InAl5 (space group C2/m) / DFT (r2SCAN) / width of hyperbolic range: 0.00 eV / mean interband ε2 from 800 to 2500 nm: 77
Sn₄SbTeSe₂ (space group P2/m, No. 10) / r2SCAN+rVV10 / width of hyperbolic range: 0.00 eV / mean interband ε2 from 800 to 2500 nm: 26
LaAu₃Ge (space group Cm, No. 8) / DFT (r2SCAN) / width of hyperbolic range: 0.00 eV / mean interband ε2 from 800 to 2500 nm: 34
TbFe₂Ge₂ (space group I4/mmm, No. 139) / DFT (r2SCAN) / width of hyperbolic range: 0.00 eV / mean interband ε2 from 800 to 2500 nm: 26
ZnAl₅ (space group Cm, No. 8) / DFT (r2SCAN) / width of hyperbolic range: 0.00 eV / mean interband ε2 from 800 to 2500 nm: 81
Sc₂Pd₄GaSi (space group Amm2, No. 38) / DFT (r2SCAN) / width of hyperbolic range: 0.00 eV / mean interband ε2 from 800 to 2500 nm: 31
MgHf₂In (space group P4/mmm, No. 123) / DFT (r2SCAN) / width of hyperbolic range: 0.00 eV / mean interband ε2 from 800 to 2500 nm: 27
Sr3AgIn (space group Cmcm) / DFT (r2SCAN) / width of hyperbolic range: 0.00 eV / mean interband ε2 from 800 to 2500 nm: 27
Fe6CoGe (space group P4/mmm) / DFT (r2SCAN) / width of hyperbolic range: 0.00 eV / mean interband ε2 from 800 to 2500 nm: 37
Y₅SiTe₄ (space group I4/m, No. 87) / r2SCAN+rVV10 / width of hyperbolic range: 0.00 eV / mean interband ε2 from 800 to 2500 nm: 5.8
ordered PdTe₁.₅Se₀.₅ (space group C2/m, No. 12) / r2SCAN+rVV10 / width of hyperbolic range: 0.00 eV / mean interband ε2 from 800 to 2500 nm: 28
Y₆P₃TeSe₂ (space group C2/m, No. 12) / DFT (r2SCAN) / width of hyperbolic range: 0.41 eV / mean interband ε2 from 800 to 2500 nm: 4.0
Au₂NbGa (space group P4/mmm, No. 123) / DFT (r2SCAN) / width of hyperbolic range: 0.00 eV / mean interband ε2 from 800 to 2500 nm: 35
Cu₂Si (space group I4₁/amd, No. 141) / DFT (r2SCAN) / width of hyperbolic range: 0.00 eV / mean interband ε2 from 800 to 2500 nm: 50
La₅RhS₄ (space group I4/mmm, No. 139) / r2SCAN+rVV10 / width of hyperbolic range: 0.00 eV / mean interband ε2 from 800 to 2500 nm: 21
Sr₂Ni₂Ir (space group Immm, No. 71) / DFT (r2SCAN) / width of hyperbolic range: 0.11 eV / mean interband ε2 from 800 to 2500 nm: 23
LaNiCuZn2 (space group Imm2) / DFT (r2SCAN) / width of hyperbolic range: 0.00 eV / mean interband ε2 from 800 to 2500 nm: 54
CuAgZn₄ (space group P4/mmm, No. 123) / DFT (r2SCAN) / width of hyperbolic range: 0.00 eV / mean interband ε2 from 800 to 2500 nm: 15
CaAg₆Al₄ (space group P-6m2, No. 187) / DFT (r2SCAN) / width of hyperbolic range: 0.00 eV / mean interband ε2 from 800 to 2500 nm: 47
Ca₄Pd (space group Ibam, No. 72) / DFT (r2SCAN) / width of hyperbolic range: 0.00 eV / mean interband ε2 from 800 to 2500 nm: 33
YMnAl₅ (space group P4/mmm, No. 123) / DFT (r2SCAN) / width of hyperbolic range: 0.00 eV / mean interband ε2 from 800 to 2500 nm: 41
Ta₂NbAu (space group P4/mmm, No. 123) / DFT (r2SCAN) / width of hyperbolic range: 0.00 eV / mean interband ε2 from 800 to 2500 nm: 45
CaCu5-type GdFe5 (space group P6/mmm) / DFT (r2SCAN) / width of hyperbolic range: 0.00 eV / mean interband ε2 from 800 to 2500 nm: 32
YNiSn (space group P-62m, No. 189) / DFT (r2SCAN) / width of hyperbolic range: 0.00 eV / mean interband ε2 from 800 to 2500 nm: 26
Ca₃Zn₃Ga₈ (space group Immm, No. 71) / DFT (r2SCAN) / width of hyperbolic range: 0.00 eV / mean interband ε2 from 800 to 2500 nm: 41
Ca₂CuAl (space group Amm2, No. 38) / DFT (r2SCAN) / width of hyperbolic range: 0.00 eV / mean interband ε2 from 800 to 2500 nm: 23
Pr₂Cu₂Cd (space group C2/m, No. 12) / DFT (r2SCAN) / width of hyperbolic range: 0.00 eV / mean interband ε2 from 800 to 2500 nm: 42
La₂Ta₂O₅Se₂ (space group I4/mmm, No. 139) / DFT (r2SCAN) / width of hyperbolic range: 0.43 eV / mean interband ε2 from 800 to 2500 nm: 7.6
BaInGe (space group P3m1, No. 156) / DFT (r2SCAN) / width of hyperbolic range: 0.00 eV / mean interband ε2 from 800 to 2500 nm: 6.4
SrCaPd₂Ga₄ (space group Amm2, No. 38) / DFT (r2SCAN) / width of hyperbolic range: 0.00 eV / mean interband ε2 from 800 to 2500 nm: 34
Zr₂Ta₂Rh (space group I4/mmm, No. 139) / DFT (r2SCAN) / width of hyperbolic range: 0.00 eV / mean interband ε2 from 800 to 2500 nm: 54
La₂NiAl₁₀ (space group I4/mmm, No. 139) / DFT (r2SCAN) / width of hyperbolic range: 0.00 eV / mean interband ε2 from 800 to 2500 nm: 41